Computed values

Task: estimate the HSE06 result for C incorporated on the B sublattice in β-tungsten monoboride (Cmcm) (1/14 substitution).
Answer: density of states within about 0.4 eV of the Fermi level 0.311 states/eV per atom

Q: What does mBEEF give for Si incorporated on the Ge sublattice in Nb4GeC2Sb (P-6m2) (1/4 substitution)?
A: The density of states within about 0.4 eV of the Fermi level is 0.446 states/eV per atom.

Task: estimate the PBEsol+DMFT result for Ti incorporated on the Hf sublattice in cotunnite hafnium(IV) oxide (Pnma) (1/16 substitution).
Answer: largest lasting moment of a d shell in the paramagnet 0.012 μB and largest instantaneous moment of a d shell 1.160 μB

Q: What does HSE06 give for the (110) face of Ta3W5 (P4/mmm) (film thickness 9.0 Å) (remark: doubtful: it includes the strain energy of another functional's geometry)?
A: The surface energy is 3.39 J/m².

Task: estimate the PBEsol result for Ge incorporated on the Ga sublattice (site 4 of 4) in Ga4Al2PSb5 (P3m1) (1/12 substitution) (remark: doubtful).
Answer: largest spin moment on one atom 0.039 μB

Task: estimate the PBEsol result for Ti3Pd5 (P4/mmm).
Answer: density of states within about 0.4 eV of the Fermi level 0.771 states/eV per atom

Q: What does r2SCAN give for the (11-20) face of Sc3Zr (P-6m2) (film thickness 8.1 Å)?
A: The theoretical band gap is 0.00 eV.

Task: estimate the HSE12s result for the neutral H interstitial in Ba2CuGa3Ge4 (P-4m2) (30 atoms per supercell).
Answer: density of states within about 0.4 eV of the Fermi level 0.242 states/eV per atom